DFT results

Task: estimate the r²SCAN result for K2ScInO4 (P-6m2) (+2% biaxial strain in the (0001) plane, other dimensions held).
Answer: theoretical band gap 2.8 eV

Q: What does LDA give for MgRuAl (Amm2) (on the lattice of MgRuGa)?
A: The theoretical band gap is 0.0 eV.

Q: What does mBEEF give for LaAlS3 (#167) (-3% uniaxial deformation along [1-100]) (remark: doubtful: the cells may differ in a second way, such as a distortion that only some of them made, so their differences needn't come from the stated change)?
A: The theoretical band gap is 1.9 eV.

Q: What does HSE06+D3(BJ) give for C22H18Cl2N2Pd (#2)?
A: The theoretical band gap is 3.9 eV.

Q: What does revM06 give for Al3BNP3 (#8) (+2% (010) biaxial strain, out-of-plane dimension fixed)?
A: The theoretical band gap is 2.2 eV.

Q: What does PBEsol+DMFT give for Pd2GeO6 (#12)?
A: The theoretical band gap is 1.9 eV.

Q: What does HSE03 give for YTiMoIr2 (#119)?
A: The theoretical band gap is 0.0 eV.

Experimentally, HfTiO4 (orthorhombic, Pbcn) has an optical gap of 3.42 eV (film, annealed, indirect allowed transition, XPS Hf:Ti 0.38:0.62, optical absorption).
Task: estimate the HSE06 result for HfTiO4 (#6) (using the HfZrO4 cell parameters).
Answer: theoretical band gap 3.9 eV